DFT results

wurtzite AlN, boron-silicon pair (B_Al–Si_Al), in its lowest form at each charge by HSE (remark: not checked against measurements) → change in charged-state formation energy at EF = VBM, q = +1, hydrostatic ΔV/V = -1.5% -218 meV, change in charged-state formation energy at EF = VBM, q = +1, hydrostatic ΔV/V = +1.5% 203 meV, formation enthalpy change of the defect in charge state +1 with +2% equibiaxial strain in the (001) plane, Fermi energy at the valence-band edge 486 meV, E_form(ε = -1%) − E_form(ε = 0), uniaxial σ ∥ [100], q = +1, EF = EV, lowest-energy orientation -155 meV, E_form(ε = +1%) − E_form(ε = 0), uniaxial σ ∥ [100], q = +1, EF = EV, lowest-energy orientation 57 meV
amorphous In-Ga oxide (In:Ga = 3:1), O atom (neighbours In at 2.12 Å (which has 5 O), In at 2.15 Å (5 O), In at 2.20 Å (5 O), In at 2.27 Å (6 O)), defect-free, quenched sample 4 by LAK ΔSCF on r2SCAN geometries (remark: not checked against measurements; a learned potential made the glass) → O 1s binding energy relative to the average for oxygen in the defect-free film 0.28 eV
slab of Si(100)-(2×1) with each dimer atom capped by one H and 0.8 caps per nm² subsequently exchanged for Br, recoil ejection of Br from the surface, kick along the outward normal to the Br atom, which has 1 Br-Si bond to the surface and is outermost, 1.18 nm² cell at 0 K by r2SCAN molecular dynamics (remark: this method missed its lab check on differences between elements' cohesive energies) → threshold energy for recoil ejection 4.80 eV, recoil-threshold to frozen-atom-removal energy ratio 1.31
amorphous In-Ga-Zn oxide (In:Ga:Zn = 2:1:1), Zn atom (bonded to 3 O; 2.84 Å from the defect) at interstitial H (charge +1; as a hydroxyl; nearest metals In at 2.6 Å, In at 2.7 Å, In at 2.7 Å, Zn at 2.8 Å and Ga at 3.2 Å) by LAK on r2SCAN geometries (remark: such values missed their lab check; a learned potential made the glass) → electric quadrupole interaction constant C_Q(⁶⁷Zn) 60.9 MHz
ionization of aqueous H2O2 to HO2⁻ and H⁺, ligand, in any protonation state: peroxide by ωB97M-V/SMD//B3LYP-D4 with no outer waters and a literature proton hydration energy (remark: this method missed its lab check; the method's mean absolute error on like measurements is 3.0 log units) → dissociation constant (pKa, 25 °C) 17.0, ΔG° of reaction at 25 °C 96.8 kJ/mol
gaseous AlCl(NC4H8), name: chloro(pyrrolidino)aluminium by ωB97M-V//ωB97X-D3(BJ) (remark: not checked against measurements) → adiabatic electron affinity 1.87 eV
Bi3CuZr5 (No. 193), r2SCAN structure by GGA-PBEsol → ballistic conductance per unit area across the (0001) plane 0.463 ×10¹⁵ S/m², ballistic conductance per unit area across the (10-10) plane 0.193 ×10¹⁵ S/m², ballistic conductance per unit area across the (11-20) plane 0.199 ×10¹⁵ S/m², ballistic conductance per unit area across the (10-11) plane 0.396 ×10¹⁵ S/m²
substitutional Mg on the Hf site in the TiN(001)/m-HfO2(010)/TiN(001) metal–insulator–metal stack, 3.2 Å from the electrode's outer plane at interface 1, in the monoclinic HfO2, at a site bonded to 7 O, 9.4×10¹³ per cm² by r²SCAN (remark: one site in one model; only its sign was checked against measurements) → change in the barrier to electrons at the gate electrode (positive when the effective work function goes up) 0.39 eV